First-principles data

tetragonal rubidium magnesium tin selenide Rb2MgSnSe4 (I-42m) | r2SCAN+rVV10 | normalized first moment of the occupied Se 4p projected density of states about the VBM: -1.31 eV
orthorhombic Au2ZnIn2 intermetallic (Pmmn) | DFT (r2SCAN) | electronic density of states N(EF) with SO coupling: 0.28 per eV per atom